Computed values

When the gallium chloride GaCl in Cmcm, No. 63 (under uniaxial strain of +0.8% in the [001] direction) is calculated with PET-OMat-S+D3(BJ) (machine-learned potential) (remark: doubtful: it relaxed to a cell whose proportions differ from the given one's by over 8%), the lowest zone-center optical phonon frequency (negative if imaginary) is 63.31 cm⁻¹.

We ran r²SCAN+D3(BJ) on ZrTi3Si2Ge2 in Pm and found that its volume per atom is 15.8 A^3/atom.

We ran PBEsol on the cesium yttrium indium bromide CsYIn2Br6 in R3, No. 146 and found that its C33 is 12.90 GPa, its C44 is 4.54 GPa, its highest Γ-point phonon frequency of the simulation cell is 179.0 cm⁻¹, its Poisson's ratio (Voigt–Reuss–Hill average) is 0.428, its longitudinal sound velocity vl (polycrystalline) is 1.985 km s⁻¹ and its S-wave velocity of the polycrystalline material is 0.706 km s⁻¹.

We ran PBEsol on KGdPo2 in P63/mmc and found that its hole conductivity effective mass (directional harmonic mean) is 0.264 m0, its GH is 14.34 GPa, its Hill-averaged Young's modulus is 36.23 GPa, its C11 is 44.25 GPa, its C12 is 17.13 GPa and its C13 is 16.54 GPa.

When Hg6Se5S in C2 is calculated with LDA, the volume per atom is 23.8 A^3/atom.

We ran AM05 on GaPSSe3 in P1, No. 1 and found that its incompressibility is 21 GPa.

We ran MACE-MPA-0 (machine-learned potential) on KRhSe2 in R-3m and found that its C44 is 22.87 GPa, its Poisson's ratio (Voigt–Reuss–Hill average) is 0.287, its longitudinal sound velocity vl (polycrystalline) is 4.060 km s⁻¹, its S-wave velocity of the polycrystalline material is 2.219 km s⁻¹ and its Debye temperature (elastic) is 256.4 K.

We ran LDA on ordered Cs0.5K1.5AuBi in Pm, No. 6 and found that its ΔE_mix vs. Cmcm Cs2AuBi and Cmcm K2AuBi is 11.40 meV atom⁻¹.

We ran PBEsol on GdLaO2 in C2/m and found that its electronic density of states near the Fermi level (within about 0.4 eV) is 0.507 states/eV per atom, its degree of spin polarisation around EF is -27.47 % and its max. atomic spin moment ms is 6.787 μB.

We ran r2SCAN on Ag3Au3TaNbS8 in C222, No. 21 and found that its ΔEf is -0.50 eV per atom.

We ran TASK on Au2GeO3 in Cc, No. 9 and found that its calculated minimum direct band gap is 1.305 eV.

We ran PBEsol on intermetallic TiMo3 in Immm, No. 71 and found that its volume per atom is 15.3 A^3/atom.

We ran PET-MAD-S 1.6 (machine-learned potential) on the radium silver chloride RaAg2Cl6 in Immm, No. 71 and found that its volume per atom is 27.6 A^3/atom.

When intermetallic Rh2Cu3 in I4/mmm, No. 139 is calculated with HSE06, the electronic density of states near the Fermi level (within about 0.2 eV) is 0.487 states/eV per atom, the degree of spin polarisation around EF is -42.93 % and the max. atomic spin moment ms is 1.173 μB.

When ordered Cd0.5Hg0.5S in R3m, No. 160 (under an applied pressure of 4.5 GPa) is calculated with Stillinger-Weber (force field), the volume per atom is 23.5 A^3/atom.

We ran HSE06+D3(BJ) on the titanium platinum selenide Ti3PtSe8 in P-3m1, No. 164 (remark: without LO-TO splitting) and found that its highest Γ-point phonon frequency is 341 cm⁻¹.

When ZrSn2S2Se4 in P3m1, No. 156 is calculated with r²SCAN+rVV10, the lowest zone-center optical phonon frequency (negative if imaginary) is 19.59 cm⁻¹.

We ran PBE0@PBE on Li4NCl in R-3m, No. 166 (under biaxial strain of +1% in the (0001) plane) and found that its calculated bandgap is 3.58 eV.

When rhombohedral BaBiO3 in R-3, No. 148 (uniaxial strain ∥ [0001]: +1.6%, transverse dimensions constant) is calculated with HSE06, the calculated bandgap is 0.97 eV.

When the indium bismuth sulfide InBiS2 in R3m, No. 160 is calculated with LDA, the calculated minimum direct band gap is 0.493 eV.

When ordered Ga0.6In0.4Bi in I-4m2, No. 119 is calculated with r2SCAN, the lattice constant a is 4.606 Å, the unit cell dimension c is 32.63 Å, the crystal density is 7.118 g/cc, the average nearest-neighbor distance is 2.798 Å, the min. Ga–1NN distance is 2.771 Å and the largest Ga–ligand distance in the first coordination shell is 2.776 Å.

We ran HSE06 on MoAl3 in P63/mmc and found that its electronic density of states near the Fermi level (within about 0.2 eV) is 0.549 states/eV per atom.

When the niobium molybdenum boride NbMoB2 in Amm2, No. 38 is calculated with PET-OMAD-S (machine-learned potential), the GH is 162.9 GPa, the Hill-averaged Young's modulus is 402.0 GPa, the Poisson's ratio (Voigt–Reuss–Hill average) is 0.234, the longitudinal sound velocity vl (polycrystalline) is 7.566 km s⁻¹, the S-wave velocity of the polycrystalline material is 4.458 km s⁻¹ and the Debye temperature (elastic) is 668.3 K.

We ran r2SCAN on B3As2Sb in P3m1, No. 156 (under biaxial strain of -0.75% in the (10-10) plane) and found that its unit cell dimension c is 8.522 Å, its crystal density is 5.607 g/cc, its average nearest-neighbor distance is 2.084 Å, its min. As–1NN distance is 2.041 Å, its largest As–ligand distance in the first coordination shell is 2.130 Å and its relative change in the (10-10) interplanar spacing is 0.242 %.